First-principles data

With HSE06, we obtain for the (100) surface of In2Se (C2/m) (9.1 Å film) an ionisation energy of 4.09 eV.
Calculations on the (110) surface of Ag2CaSe4Te (Imma) (5.7 Å thick film) with r2SCAN+rVV10 yield an ionisation energy of 5.27 eV.
Calculations on a sheet of Ag2Se4W (I-42m) (1-layer-thick film) with vdW-DF3-opt1 yield an ionisation energy of 5.22 eV.
With PBEsol, we obtain for the (010) surface of Br3KTl2 (Immm) (6.5 Å thick film) an ionisation energy of 5.38 eV.
With HSE06, we obtain for the (001) surface of CsI2Br (Pnma) (14.5 Å film) an ionisation energy of 6.73 eV.
Calculations on the (110) surface of ordered BaSe0.5Te0.5 (P4/mmm) (6.8 Å thick film) with optB86b-vdW yield an ionisation energy of 4.50 eV.
Calculations on the (100) surface of HgC4N2H4Br2 (C2/m) (17.9 Å film) with LDA yield an ionisation energy of 5.95 eV.
Calculations on the (001) surface of indium(III) phosphide (P4_2/mnm) (18.7 Å thick film) with HISS yield an ionisation energy of 5.79 eV. Experimentally, InP (phase not stated) has an ionisation energy of 5.69 eV (photothreshold).
Calculations on the (001) surface of Se3TaTl (Pnma) (7.4 Å thick film) with r2SCAN+D3(BJ)-ATM yield an ionisation energy of 5.29 eV.
Calculations on a sheet of BaV2F12 (P1) (2 layers) with SG4 yield an ionisation energy of 9.75 eV.
Calculations on the (110) surface of Ca2O3Zn (Cmc2_1) (11.2 Å thick film) with r2SCAN+D3(BJ) (remark: doubtful: the cells may differ in a second way, such as a distortion that only some of them made, so their differences needn't come from the stated change) yield an ionisation energy of 3.59 eV.
Calculations on a neutral mercury-site vacancy in a sheet of mercury(II) iodide (24 atoms per supercell) with SG4 (remark: doubtful) yield an ionisation energy of 6.05 eV.
Calculations on the (010) surface of Al3In2P4Sb (Cm) (4.1 Å thick film) with HISS yield an ionisation energy of 6.26 eV.
Calculations on the (010) surface of CsAsH (C2/m) (11.3 Å film) with r2SCAN yield an ionisation energy of 2.09 eV.
With LDA, we obtain for a sheet of BrClO2Sc2 (Pmm2) (layer count 3) (remark: doubtful) an ionisation energy of 7.60 eV.
Calculations on the (010) surface of Rb2AgNbS4 (Fddd) (10.1 Å film) with r2SCAN yield an ionisation energy of 5.04 eV.
With HSE06, we obtain for a sheet of In2PbF4 (I4/mmm) (1 layer) an ionisation energy of 5.65 eV.
Calculations on the (010) surface of trilithium niobate (Pmn2_1) (11.2 Å thick film) with LDA yield an ionisation energy of 6.66 eV.
Calculations on the (100) surface of Al2InNP2 (I-4m2) (3.7 Å thick film) with HSE06 yield an ionisation energy of 5.16 eV.
With MGGAC, we obtain for a (100) film of NiSiSe (about 8 Å thick) an ionisation energy of 4.97 eV.
Calculations on the (100) surface of BCuHg2S4 (I-4) (13.6 Å thick film) with r2SCAN yield an ionisation energy of 5.78 eV.
With HSE06+D3(BJ), we obtain for a sheet of digallium triselenide (C2/m) (1-layer-thick film) an ionisation energy of 5.70 eV.
With r2SCAN, we obtain for the (010) surface of GeS2 (Fdd2) (20.7 Å film) an ionisation energy of 6.49 eV.
With r2SCAN+D3(BJ)-ATM, we obtain for a sheet of SnTeS4 (P2/m) (4 layers) an ionisation energy of 6.12 eV.